DFT results

DFT-PBEsol predicts that a neutral Ti_Ta center in K3TiTa2O9 (space group P-3m1, No. 164) (30 atoms per supercell) has a density of states N(E) averaged over approximately E_F ± 0.4 eV of 0.446 states/eV per atom. DFT-r2SCAN gives a Sb_Se center in CuIn5S4Se4 (space group P-42m, No. 111) (1 of 8 replaced) a substitution energy of 1.84 eV. DFT-r2SCAN predicts that RbAgC2 (space group P4/mmm, No. 123) has a formation energy of 0.27 eV/atom. PBEsol+D3(BJ) predicts that LuBiO4 (010) (space group C2/c, No. 15) (thickness t = 16.4 Å) (remark: doubtful: it includes the strain energy of another functional's geometry) has a surface energy per unit area of 1.92 J/m2. DFT-r2SCAN predicts that a Cd_Co center in PtCoO2 (space group R-3m, No. 166) (1 of 7 replaced) has a lattice parameter a of 2.867 Å, a unit-cell edge length c of 17.98 Å, an average distance from the dopant site to its 6 nearest neighbors of 2.151 Å and a relative change in volume per atom of 4.335 %. DFT-HSE06 predicts that NbWMo3 (110) (space group I4mm, No. 107) (thickness t = 4.5 Å) has a computed VBM–CBM gap of 0.00 eV. DFT-PBEsol predicts that La2S3 (space group C2/m) has a formation energy of -2.10 eV/atom. In experiments on La2S3 (phase not stated), the formation enthalpy is -1221.7 kJ/mol, or -2.5325 eV/atom (298 K). SOGGA gives a Hg_Ag center (site 1 of 3) in CsAg3F6 (space group P1, No. 1) (1 of 9 replaced) (remark: doubtful: the moment doesn't fit the electron count, so bands are partly filled on this k-mesh) a total spin magnetic moment of the cell of 0.556 Bohr magnetons and a largest local magnetic moment (spin contribution) of 0.147 Bohr magnetons. GAM predicts that a La_Sr center in SrMgNiGa (space group R3m, No. 160) (1 of 8 replaced) (remark: doubtful: it includes the strain energy of another functional's geometry) has a substitution energy of -0.48 eV. DFT-r2SCAN gives a neutral Cr vacancy in ZnCr2Te4 (space group Fd-3m) (28-atom cell, from the pure elements) an E_f of 2.68 eV. PET-MAD-S 1.6+D3(BJ) (machine-learned potential) predicts that HfZr2Pt2Se10 (space group C2/m) has a mean atomic volume of 24.0 Å3/atom. r2SCAN+SOC gives an Al_B center in BaIr2BP (space group I4mm, No. 107) (1 of 5 replaced) a density of states N(E) averaged over approximately E_F ± 0.4 eV of 0.270 states/eV per atom. OFR2 gives YLuSc2O6 (space group R3, No. 146) a computed largest spacing between adjacent energy levels near the Fermi level of 4.581 eV and a computed energy gap between occupied and unoccupied states of 4.581 eV. SCAN+rVV10 gives Be substituting for Ga (4-fold site) in beta-Ga2O3 (space group C2/m) (1 in 16) a total spin magnetic moment of the cell of 1 Bohr magnetons and a largest local magnetic moment (spin contribution) of 0.638 Bohr magnetons. r2SCAN+rVV10+SOC predicts that a neutral Sr vacancy in Sr2Au3ZnGa4 (space group P-4m2) (40-atom cell) has a density of states N(E) averaged over approximately E_F ± 0.4 eV of 0.441 states/eV per atom. HSE12 predicts that NiCu2Sn4 (001) (space group C2/m, No. 12) (thickness t = 15.4 Å) has a computed VBM–CBM gap of 0.00 eV. DFT-PBEsol predicts that Cu substituting for Cd (site 1 of 2) in MgCd3Te4 (space group Amm2) (1 in 12) has a computed largest spacing between adjacent energy levels near the Fermi level of 0.868 eV and a computed energy gap between occupied and unoccupied states of 0.000 eV. vdW-DF-cx gives ordered In0.6Al0.4As0.8Sb0.2 (010) (space group Imm2, No. 44) (thickness t = 8.5 Å) (remark: doubtful: it includes the strain energy of another functional's geometry) a surface energy per unit area of 0.69 J/m2. DFT-r2SCAN predicts that C substituting for B in NiB (space group Cmcm) (25% C) has a density of states N(E) averaged over approximately E_F ± 0.4 eV of 0.398 states/eV per atom. DFT-HSE06 gives Co substituting for Pt in La2ScPt2 (space group P4/mbm) (1 in 12) a substitution energy of 3.23 eV. HSE12s gives RbHgF2Br (space group P21/m, No. 11) a computed minimum vertical band gap of 4.056 eV. DFT-PBEsol gives Ni substituting for Zn in Zn2AlTe4 (space group P-42m) (1 in 8) a substitution energy of 0.76 eV. r2SCAN+rVV10 predicts that a Mo_Pb center in rock-salt PbSe (space group Fm-3m, No. 225) (1 of 16 replaced) (remark: doubtful: the moment doesn't fit the electron count, so bands are partly filled on this k-mesh) has a total spin magnetic moment of the cell of 3 Bohr magnetons and a largest local magnetic moment (spin contribution) of 2.355 Bohr magnetons. optPBE-vdW predicts that Hg2Zn4S2TeSe3 (space group Cm, No. 8) (remark: doubtful: it includes the strain energy of another functional's geometry) has a formation energy of -0.47 eV/atom.